Simulation summary

Formula, System, Method, Remark, Result
initially unpassivated palladium (111) surface with bromine adsorbed to an areal density of 11.4 atoms/nm², lateral cell area of 0.79 nm², r²SCAN+rVV10, "a rebuilt layer, which a real surface needn't reach; its electronic state is in doubt; r2SCAN+rVV10's magnetism here may be an artefact; this method missed its lab check on level shifts", work function 5.70 eV; change in work function from the unmodified surface 0.44 eV
an adlayer of Me-amd on Al/Cu-terminated η2-CuAl(001) (axes b < c < a), "1.48 nm² cell, Me-amd: N,N'-dimethylacetamidinate", rev-vdW-DF2, -, work function (0.7 per nm²) 3.32 eV; mean Bader charge per adsorbate (0.7 per nm²) -0.94 e; work function (1.4 per nm²) 2.82 eV; mean Bader charge per adsorbate (1.4 per nm²) -0.96 e; work function (2.0 per nm²) 2.44 eV; mean Bader charge per adsorbate (2.0 per nm²) -0.98 e